Simulation summary

Formula, Symmetry, System, Functional, Remark, Result
wurtzite GaN, P63mc, "vacancy of Ga, charge -2, spin 1/2, about Cs symmetry, nucleus: Ga with 4 N at 1.92 to 1.95 Å, 1.93 Å from the atom with the most spin", PBEsol on HSE06 geometries, -, CQ(⁶⁹Ga) -14.2 MHz; site spin magnetisation (Voronoi-cell integration) 0.000 electrons
beta-gallium oxide, "C2/m, No. 12", "nearest-neighbor F_O–C_O pair, charge 0, spin 1/2, on the O site with 3 Ga at a mean 1.91 Å and the O site with 3 Ga at a mean 1.87 Å, about C1 symmetry, nucleus: Ga with 1 C at 1.87 Å and 3 O at 1.87 to 1.90 Å, 1.87 Å from the atom with the most spin", DD-PBE0 on HSE06 geometries, this charge is never the stable one, CQ(⁶⁹Ga) -43.5 MHz; site spin magnetisation (Voronoi-cell integration) 0.013 electrons
alpha-quartz silica, "P3₂21, No. 154", "nearest-neighbor P_Si–Ga_Si pair, charge -1, spin 1/2, about C1 symmetry, nucleus: Ga with 4 O at 1.79 to 1.83 Å, part of the defect, 3.14 Å from the atom with the most spin", DD-PBE0 on HSE06 geometries, this charge is never the stable one, CQ(⁶⁹Ga) 12.3 MHz; site spin magnetisation (Voronoi-cell integration) 0.000 electrons
IGZO, "P2/m, No. 10", "Rh_Ga defect, Ga and Zn ordered in rows, charge +1, spin 1/2, about Cs symmetry, nucleus: Ga with 4 O at 1.88 to 1.91 Å, 3.15 Å from the atom with the most spin", DD-PBE0 on HSE06 geometries, "the sign means little, as η is near 1", CQ(⁶⁹Ga) 8.10 MHz